compound	symmetry	system	theory	remark	result
AgPtBa4	C2/m	-	BEEF-vdW	-	average volume per atom 50 Å^3/atom
HgMnI2	C2/m	-	DFT (r2SCAN)	-	magnetic moment per atom 0.0 μB/atom
Ta2BaSe2S4	Cm	-	rev-vdW-DF2	-	calculated band gap Eg 1.0 eV
ZnEu	Pnma	-	DFT-PBEsol	-	crystallographic density Dx 7.016 g/cm^3; ⟨dNN⟩ 2.860 Å; a-axis lattice constant 7.773 Å; b 4.530 Å; lattice parameter c 5.844 Å; average nearest-neighbor distance at the 9-coordinate Zn site 3.050 Å
CdCu2SiS3Te	Cm	-	DFT-PBEsol	-	average electron effective mass 0.15 m0
Cu2AgS2O10	C2/m	-	N12	doubtful: a label or description may not fit the structure that was computed	average volume per atom 13 Å^3/atom
Ni2Co3IrTa2	Cmmm	-	mBEEF	-	magnetic moment per atom 0.2 μB/atom
SnSiC2	Pmm2	-	MS2	-	calculated band gap Eg 0.0 eV
IrNiRh4Zr2	Cmmm	-	vdW-DF-C09	doubtful: it includes the strain energy of another functional's geometry	E_form -0.7 eV atom⁻¹
Cu12NbTi2	I4/m	10 GPa	r²SCAN+SOC	-	N(E) within ~0.4 eV of EF 0.509 states/eV per atom
TlGeBiI6	P312	-	r²SCAN+D3(BJ)	doubtful: it includes the strain energy of another functional's geometry	E_form -0.7 eV atom⁻¹
ZrHf5C2P2	Amm2	-1.5% (100) biaxial strain	DFT (r2SCAN)	-	longest center-to-vertex distance in the C coordination polyhedron 2.290 Å; ε⊥ (normal to the (100) plane) 1.028 %
PdFeS2	P-6m2	16 GPa	HISS	doubtful	average volume per atom 15 Å^3/atom
Ni3Au4Mn2	C2/m	-	hybrid DFT (HSE06)	-	N(E) within ~0.2 eV of EF 0.268 states/eV per atom; spin polarisation in the vicinity of the Fermi level -13.82 %; highest spin magnetic moment among all atomic sites 4.437 μB
In6Te2Se3S	P3m1	-	r²SCAN+D3(BJ)	without LO-TO splitting	highest-frequency Γ mode without LO–TO splitting 247 cm^-1
Sn2NiCoIn2	R3m	-	DFT-PBEsol	-	average volume per atom 19 Å^3/atom